First-principles data

Calculations on BaPdTe (P2₁3, no. 198) with hybrid DFT (HSE06) yield a theoretical minimum vertical gap between the valence and conduction bands of 1.47 eV.
Calculations on SiP₂ (P-42m, no. 111) with r2SCAN+rVV10 yield a total magnetic moment per atom of 0.00 μB per atom.
With r2SCAN+rVV10, we obtain for NbSe₂I₂ (C2/m, no. 12) a mean atomic volume of 30.3 Å^3/atom.
With DFT (r2SCAN), we obtain for NpPt₂Ge₂ (P2₁/c, no. 14) a formation energy from the elements of -0.87 eV per atom.
With r2SCAN+U, we obtain for CoHfO3 (R-3) a total magnetic moment per atom of 0.00 μB per atom.
With DFT (r2SCAN), we obtain for TcMnAs (P-62m, no. 189) a mean atomic volume of 14.8 Å^3/atom.
With hybrid DFT (HSE06), we obtain for AlThF₇ (P2₁, no. 4) a theoretical minimum vertical gap between the valence and conduction bands of 9.38 eV.
With DFT (r2SCAN), we obtain for Rb4Na2Pd3H6 (C2/m) a mean atomic volume of 20.7 Å^3/atom.
With r2SCAN+rVV10, we obtain for BePtTe₃ (R-3, no. 148) a formation energy from the elements of -0.26 eV per atom.
Calculations on TlAsSe₂ (R-3m, no. 166) with r2SCAN+rVV10 yield a density ρ of 7.18 g/cm^3, a formation energy with respect to competing phases of 39 meV/atom and a cohesive energy per atom of 2.95 eV per atom.
Calculations on CdAs2O6 (P-31m) with DFT-PBE yield a total magnetic moment per atom of 0.00 μB per atom.
With r2SCAN+rVV10, we obtain for Ta₂RhIrSn₂ (Pmmn, no. 59) a formation energy from the elements of -0.28 eV per atom.
With DFT (r2SCAN), we obtain for Hf₂CO (R-3m, no. 166) a density ρ of 13.09 g/cm^3, a cohesive energy per atom of 7.68 eV per atom and a total density of states (TDOS) at EF of 0.22 per eV per atom.
Calculations on NaCaMnO₄ (Imma, no. 74) with r2SCAN+U yield a density ρ of 3.44 g/cm^3 and a formation energy with respect to competing phases of 143 meV/atom.
Calculations on LuTi2B6 (P6/mmm) with DFT (r2SCAN) yield a mean atomic volume of 9.3 Å^3/atom.
With hybrid DFT (HSE06), we obtain for K₃Sn₂HO₃ (P-3m1, no. 164) a theoretical minimum vertical gap between the valence and conduction bands of 2.69 eV.